TiZrO4 [I41/a] by MACE-MPA-0+D3(BJ) (machine-learned potential) => structural energy difference relative to the R-3m form -150.3 meV atom⁻¹
ordered Mg0.75Zn0.25O [Cmmm] by DFT-PBEsol => structural energy difference relative to the R-3m form -3.08 meV atom⁻¹
CoFe [Cmmm] by EAM (force field) => structural energy difference relative to the R-3m form -45.32 meV atom⁻¹
ordered Si0.5Sn0.5 [P63mc] by SevenNet-l3i5 (machine-learned potential) => structural energy difference relative to the R-3m form -7.60 meV atom⁻¹
AuAg [P-6m2] by EAM (force field) => structural energy difference relative to the R-3m form 3.15 meV atom⁻¹
GaSb [Pa-3] by PBE+D3(BJ) (remark: doubtful: it includes the strain energy of another functional's geometry) => structural energy difference relative to the R-3m form -189.1 meV atom⁻¹
CaGe2 [I4/mmm] by PBE+D3(BJ) (remark: doubtful: it includes the strain energy of another functional's geometry) => structural energy difference relative to the R-3m form 160.3 meV atom⁻¹
ordered Hf0.5Zr0.5O2 [I41/a] by MACE-MPA-0 (machine-learned potential) => structural energy difference relative to the R-3m form -31.17 meV atom⁻¹
NaBiS2 [P4/mmm] by vdW-DF-cx => structural energy difference relative to the R-3m form 103.1 meV atom⁻¹
tetragonal LaOF by BLYP => structural energy difference relative to the R-3m form -4.71 meV atom⁻¹
B1 SiC by r2SCAN+rVV10 (remark: doubtful: it includes the strain energy of another functional's geometry) => structural energy difference relative to the R-3m form -57.47 meV atom⁻¹
zinc-blende Si0.5Ge0.5 by DFT-PBEsol => structural energy difference relative to the R-3m form 7.27 meV atom⁻¹
NaCoO2 [P-3m1] by MACE-MPA-0 (machine-learned potential) => structural energy difference relative to the R-3m form 28.76 meV atom⁻¹
ordered CdSe0.5Te0.5 [P3m1] by BLYP => structural energy difference relative to the R-3m form -204.4 meV atom⁻¹
MgS2 [P63/mmc] by revPBE+D4 => structural energy difference relative to the R-3m form 2.43 meV atom⁻¹
LiNiO2 [I41/amd] by MACE-MPA-0 (machine-learned potential) => structural energy difference relative to the R-3m form 16.78 meV atom⁻¹
ordered PbS0.5Se0.5 [P4/mmm] by PET-MAD-S 1.6 (machine-learned potential) => structural energy difference relative to the R-3m form 6.81 meV atom⁻¹
HfSnO4 [I41/a] by DFT-r2SCAN => structural energy difference relative to the R-3m form -96.45 meV atom⁻¹
MgZnSe2 [R3m] by DFT-PBEsol => structural energy difference relative to the R-3m form -106.8 meV atom⁻¹
GaP [P63/mmc] by AM05 (remark: doubtful: it includes the strain energy of another functional's geometry) => structural energy difference relative to the R-3m form 264.7 meV atom⁻¹
ordered Sc0.5Al0.5N [I41/amd] by DFT (LDA) => structural energy difference relative to the R-3m form 48.06 meV atom⁻¹
SnGe [P63/mmc] by RPBE (remark: doubtful: it includes the strain energy of another functional's geometry) => structural energy difference relative to the R-3m form 120.1 meV atom⁻¹
LiCoO2 [P63mc] by DFT-r2SCAN (remark: doubtful: it includes the strain energy of another functional's geometry) => structural energy difference relative to the R-3m form 21.34 meV atom⁻¹
GeSb2Te4 [I-4m2] by r2SCAN+rVV10 (remark: doubtful: it includes the strain energy of another functional's geometry) => structural energy difference relative to the R-3m form -20.22 meV atom⁻¹